Calculated properties

Calculations on tetragonal Al2ScCd (I4/mmm, tetragonal) with LDA yield a N(E) within ~0.4 eV of EF of 0.545 states/eV per atom.

With LDA, we obtain for tetragonal Ca3Ag2Ga (P4/mmm, tetragonal) a N(E) within ~0.4 eV of EF of 0.581 states/eV per atom, an arithmetic mean of the Voigt and Reuss shear moduli of 20.94 GPa, a VRH Young's modulus of 54.83 GPa, an elastic constant C11 of 60.54 GPa, an elastic constant C12 of 42.96 GPa and an elastic constant C13 of 39.49 GPa.

With r2SCAN+SOC, we obtain for hexagonal SrIr6SiAs3 (P-6m2, hexagonal) a N(E) within ~0.4 eV of EF of 0.398 states/eV per atom.

With r2SCAN+rVV10, we obtain for substitutional Ga on the Pb site in rhombohedral Pb2TaRuO6 (R-3, rhombohedral) (1 out of 6) a N(E) within ~0.4 eV of EF of 0.267 states/eV per atom, a spin polarisation of the electronic states near the Fermi level of -93.46 %, a total spin magnetic moment of the cell of 4 μB and a max. atomic spin moment ms of 0.890 μB.

Calculations on Rh substituting for Ti in TiCr2 (Fd-3m) (1 in 8) with v2-sregTM yield a N(E) within ~0.4 eV of EF of 0.867 states/eV per atom.

With r²SCAN, we obtain for Fe substituting for Al in CoPtNiAl (Cm) (1 in 9) a N(E) within ~0.4 eV of EF of 0.779 states/eV per atom, a spin polarisation of the electronic states near the Fermi level of -47.11 %, a total spin magnetic moment of the cell of 24.72 μB and a max. atomic spin moment ms of 2.873 μB.

With GGA-PBEsol, we obtain for a neutral Pt vacancy (6-fold site) in monoclinic La2Pt6Pd2P (Cm, monoclinic) (supercell of 33 atoms) a N(E) within ~0.4 eV of EF of 0.469 states/eV per atom.

Calculations on tetragonal Hf2PdAu3 (P4mm, tetragonal) with HSE06 yield a N(E) within ~0.4 eV of EF of 0.198 states/eV per atom.

Calculations on a neutral Mg vacancy in tetragonal MgYSn2 (P4/mmm, tetragonal) (supercell of 32 atoms) with GGA-PBEsol yield a N(E) within ~0.4 eV of EF of 0.488 states/eV per atom.

With r2SCAN+SOC, we obtain for substitutional Au on the Pd site (4-fold site) in orthorhombic Y2Pd3AgAl4 (C222, orthorhombic) (1 out of 9) a N(E) within ~0.4 eV of EF of 0.560 states/eV per atom.

With BEEF-vdW, we obtain for 2H-NbSe2 (P63/mmc) a N(E) within ~0.4 eV of EF of 0.741 states/eV per atom.

Calculations on tetragonal CaPt2B2C (I4/mmm, tetragonal) with r2SCAN+SOC yield a N(E) within ~0.4 eV of EF of 0.160 states/eV per atom.